DFT results

crystal; symmetry; theory; remark; formation energy from the elements [eV per atom]; measured
Sn2S3; P-3m1; RPA@r2SCAN; doubtful: it includes the strain energy of another functional's geometry; -0.45; Sn2S3 (Pnma): formation enthalpy -63 kcal/mol (298 K)